DFT results

a-InGaZnO (In:Ga:Zn = 2:1:2), O atom (bonded to 2 In and 2 Zn; to 1 In and 2 Zn without the defect; 2.98 Å from the defect) at an O vacancy (charge +2; the missing O was bonded to 1 In and 3 Zn; nearest metals Zn at 1.9 Å, Zn at 2.4 Å, Zn at 2.4 Å, In at 2.6 Å and Zn at 3.1 Å) by HSE06 on r²SCAN geometries (remark: such values missed their lab check; a learned potential made the glass) => nuclear quadrupole coupling constant C_Q of ¹⁷O -2.51 MHz
amorphous GaZnO_x (Ga/Zn = 1/5), O atom (bonded to 1 Ga and 3 Zn at 1.89 to 2.23 Å), pristine structure from quench run 3 by r2SCAN meta-GGA (remark: such values missed their lab check; a learned potential made the glass) => nuclear quadrupole coupling constant C_Q of ¹⁷O 2.69 MHz, electric-field-gradient (EFG) asymmetry η 0.42
amorphous In-Ga oxide (In:Ga = 1:5), O atom (bonded to 1 In and 2 Ga; 3.79 Å from the defect) at interstitial H (charge -1; as H on metal; nearest metals Ga at 1.7 Å, In at 1.8 Å, Ga at 2.3 Å, In at 2.8 Å and Ga at 3.6 Å) by HSE06 on r²SCAN geometries (remark: such values missed their lab check; a learned potential made the glass; usually not the lowest form at this charge) => nuclear quadrupole coupling constant C_Q of ¹⁷O 6.33 MHz
amorphous Ga-Zn oxide (Ga:Zn = 2:1), O atom (bonded to 1 Ga and 2 Zn; 3.26 Å from the defect) at an O vacancy holding one H (charge +1; as H on metal; the missing O was bonded to 3 Ga; nearest metals Ga at 1.6 Å, Ga at 2.7 Å, Ga at 3.2 Å, Ga at 3.4 Å and Zn at 3.4 Å) by r2SCAN meta-GGA (remark: such values missed their lab check; a learned potential made the glass) => nuclear quadrupole coupling constant C_Q of ¹⁷O 4.38 MHz, electric-field-gradient (EFG) asymmetry η 0.70
a-InGaZnO (In:Ga:Zn = 1:4:1), O atom (bonded to 1 In, 1 Ga and 1 Zn; 2.94 Å from the defect) at interstitial H (charge -1; as H on metal; nearest metals Zn at 1.7 Å, In at 1.8 Å, Ga at 2.8 Å, Ga at 2.9 Å and Ga at 3.4 Å) by LAK on r²SCAN geometries (remark: such values missed their lab check; a learned potential made the glass; usually not the lowest form at this charge) => nuclear quadrupole coupling constant C_Q of ¹⁷O 5.50 MHz
glassy In2O3, O atom (bonded to 4 In; 2.54 Å from the defect) at an O vacancy (charge +2; the missing O was bonded to 4 In; nearest metals In at 2.2 Å, In at 2.6 Å, In at 2.7 Å, In at 2.8 Å and In at 3.6 Å) by r2SCAN meta-GGA (remark: such values missed their lab check; a learned potential made the glass; includes a lasting rearrangement of the glass) => nuclear quadrupole coupling constant C_Q of ¹⁷O -1.78 MHz, electric-field-gradient (EFG) asymmetry η 0.65
amorphous In-Ga-Zn oxide (In:Ga:Zn = 2:1:3), O atom (bonded to 1 In and 3 Zn; 3.86 Å from the defect) at interstitial H (charge -1; as a hydroxyl; nearest metals Zn at 2.6 Å, Zn at 2.6 Å, In at 2.6 Å, In at 2.8 Å and In at 2.8 Å) by HSE06 on r²SCAN geometries (remark: such values missed their lab check; a learned potential made the glass; it may ionize in a larger cell; metals trap two of the electrons, and in HSE06 such forms are almost never as stable as charge +1; includes a lasting rearrangement of the glass) => nuclear quadrupole coupling constant C_Q of ¹⁷O 2.69 MHz
amorphous In-Ga oxide (In:Ga = 2:1), O atom (bonded to 1 In and 2 Ga at 1.84 to 2.04 Å), defect-free, quenched sample 6 by HSE06 on r²SCAN geometries (remark: such values missed their lab check; a learned potential made the glass) => nuclear quadrupole coupling constant C_Q of ¹⁷O 5.62 MHz
amorphous Ga-Zn oxide (Ga:Zn = 1:2), O atom (bonded to 1 Ga and 2 Zn; 3.07 Å from the defect) at interstitial H (charge -1; as H on metal; nearest metals Ga at 1.6 Å, Zn at 2.9 Å, Zn at 3.1 Å, Ga at 3.2 Å and Zn at 3.4 Å) by r2SCAN meta-GGA (remark: such values missed their lab check; a learned potential made the glass; usually not the lowest form at this charge) => nuclear quadrupole coupling constant C_Q of ¹⁷O 4.31 MHz, electric-field-gradient (EFG) asymmetry η 0.54
amorphous InGaO_x (In/Ga = 3/1), O atom (bonded to 4 In; 2.57 Å from the defect) at an O vacancy (charge +2; the missing O was bonded to 3 In and 1 Ga; nearest metals In at 1.9 Å, In at 2.2 Å, Ga at 2.4 Å, In at 2.6 Å and In at 3.3 Å) by LAK on r²SCAN geometries (remark: such values missed their lab check; a learned potential made the glass) => nuclear quadrupole coupling constant C_Q of ¹⁷O 2.75 MHz
a-InGaZnO (In:Ga:Zn = 3:1:1), O atom (bonded to 1 In, 1 Ga and 1 Zn; 2.73 Å from the defect) at an O vacancy (charge +2; the missing O was bonded to 2 In and 2 Zn; nearest metals Zn at 2.1 Å, In at 2.2 Å, In at 2.4 Å, Zn at 3.1 Å and In at 3.8 Å) by HSE06 on r²SCAN geometries (remark: such values missed their lab check; a learned potential made the glass; the sign means little, as η is near 1) => nuclear quadrupole coupling constant C_Q of ¹⁷O -2.84 MHz
amorphous InGaO_x (In/Ga = 1/2), O atom (bonded to 3 Ga; 3.03 Å from the defect) at an O vacancy (charge 0; the missing O was bonded to 2 In and 2 Ga; nearest metals Ga at 1.5 Å, In at 1.8 Å, In at 2.2 Å, Ga at 2.5 Å and Ga at 3.7 Å) by HSE06 on r²SCAN geometries (remark: such values missed their lab check; a learned potential made the glass) => nuclear quadrupole coupling constant C_Q of ¹⁷O 4.30 MHz